compound; space group; method; remark; energy of mixing from In3GaAs2Sb2 and In3GaAs2P2 in the Pmm2 structure [meV/atom]
In3GaAs2SbP; C2; CAM-B3LYP; doubtful: it includes the strain energy of another functional's geometry; 9.325